First-principles data

crystal; symmetry; method; remark; alloy formation enthalpy from the P4/mmm parent compounds HfZr2Cu and HfTa2Cu [meV/atom]
HfZrTaCu; I4/mmm, tetragonal; r2SCAN+SOC; doubtful: the cell and its end members may not have kept one structure; 36.30